DFT results

We ran GGA-PBE on GeSi₇C₈ in P3m1, trigonal and found that its mean electron effective mass is 0.34 m_e.